DFT results

GGA-PBEsol gives GeHfO3 (R3m) a directionally averaged hole effective mass (harmonic mean) of 1.400 m0, a G$_{H}$ of 48.04 GPa, a Young's modulus (Voigt–Reuss–Hill average) of 128.0 GPa, an elastic stiffness coefficient c$_{11}$ of 248.4 GPa and an elastic stiffness coefficient c$_{12}$ of 139.6 GPa.
HSEsol gives MgCdPt$_{2}$In$_{2}$ (P$\bar{4}$m2) (-1% equibiaxial strain in (001)) a calculated band-gap energy of 0.0 eV.
LDA predicts that Al7As5Sb2 (R3m) (at 1.5 GPa) has a calculated direct gap E$_{g}$,dir of 0.685 eV.
DSH predicts that Na$_{2}$InGaH$_{4}$ (Amm2) (+2.4% [001] uniaxial strain, lateral dimensions fixed) has a calculated direct gap E$_{g}$,dir of 1.877 eV.